Simulation summary

r2SCAN gives FeSi4P4 (space group P1, No. 1) a high-frequency dielectric constant ε_∞ (r2SCAN) of 14.65.